Calculated properties

compound & symmetry & case & functional & remark & result \\
\hline
MgPbSeTe & No. 25 & - & PBEsol & - & volume 29.2 Å³ per atom \\
Mg2ZnCdO4 & No. 12 & - & HSE06+BSE & - & reflectance (589 nm) 12.06 %; real refractive index (589 nm) 2.064 \\
ZnSiPSb & No. 9 & at the lattice parameters of ZnSiPAs & PBEsol & - & nearest-neighbor distance averaged over all atoms 2.280 angstrom; mean distance between the antimony site and the 4 closest atoms 2.497 angstrom \\
FeCo2Ni & No. 119 & (001) biaxial strain, ε = -1.6% & MEAM (force field) & - & E_strained − E_unstrained 5.224 meV atom⁻¹; mean biaxial stress (tension positive) -4.784 GPa \\
AuNiSn & No. 189 & (11-20) biaxial strain, ε = -0.8% & PET-OMAD-S (machine-learned potential) & - & volume 16.3 Å³ per atom \\
PbClI & Pnma & - & optB88-vdW & - & formation enthalpy -1.46 eV per atom \\
BaCaTi2O6 & No. 38 & (010) biaxial strain, ε = +3% & r2SCAN & - & unit-cell parameter a 8.053 angstrom; unit cell dimension b 5.503 angstrom; c 5.785 angstrom; density 4.781 g/cm^3; nearest-neighbor distance averaged over all atoms 2.030 angstrom; shortest bond length from Ca to its first coordination sphere 2.400 angstrom \\
Sr4Ga2C & No. 141 & - & SevenNet-l3i5 (machine-learned potential) & without LO-TO splitting & highest Γ-point phonon frequency 384 cm⁻¹ \\
PdPt3Si4 & No. 8 & - & HSE06 & - & computed bandgap energy 0.00 eV \\
TlSe-type In0.5Ga0.5Se & No. 140 & P = 2 GPa & PBEsol & - & computed bandgap energy 0.00 eV \\
SnS2 & R-3m & +2.4% uniaxial strain along [1-100] & SevenNet-0+D3(BJ) (machine-learned potential) & - & volume 22.9 Å³ per atom \\
Hf4ZrN4 & No. 87 & (001) plane strained biaxially by -1.5%, remaining dimensions unchanged & HSE06 & - & computed bandgap energy 0.00 eV \\